Computed values

gas-phase reaction Ti(NHMe)4 → TiH(NHMe)3 + HN=CH2 | transition-state theory on CCSD(T)//ωB97M-V (remark: not checked against measurements; the saddle lies below the separated products) | log10 of the HPL rate constant k∞ in s⁻¹ at 200 °C -8.2 | log10 of the HPL rate constant k∞ in s⁻¹ at 300 °C -4.6 | log10 of the HPL rate constant k∞ in s⁻¹ at 400 °C -2.0
gas-phase reaction SiCl3(NHtBu) → SiCl3(NH2) + Me2C=CH2 | transition-state theory on ωB97M(2)//PBE0-D3(BJ) (remark: not checked against measurements) | log10 of the HPL rate constant k∞ in s⁻¹ at 200 °C -16.9 | log10 of the HPL rate constant k∞ in s⁻¹ at 300 °C -11.5 | log10 of the HPL rate constant k∞ in s⁻¹ at 400 °C -7.7